Calculated properties

* rutile titanium dioxide, argon interstitial (Arᵢ): DFT (r2SCAN) (remark: the guest may have taken a host atom's site) Bader charge of the Ar atom (defect charge +2) 0.00 e